First-principles data

At the DFT (r2SCAN) level, orthorhombic Ge2LaPd [No. 63] shows a volume of 21.2 Å³/atom.
According to DFT (r2SCAN), hexagonal Sb3ZnZr5 [No. 193] has a ΔEf of -0.81 eV per atom.
At the r2SCAN+rVV10 level, rock-salt lead(II) telluride shows an elongation of the Wulff polyhedron of 1, a Wulff shape flatness of 1, an average surface energy of the equilibrium crystal shape of 0.39 J/m2, a formation energy E_f of 5 nm NPs of -0.383 eV per atom and an ECS sphericity of 0.93.
At the r2SCAN+U, scaled to measurement level, trigonal O6PdSrTe [No. 149] (ion: Mn2+, site: Sr) shows a r2SCAN+U-derived photon energy of Mn(II) emission of 2.67 eV.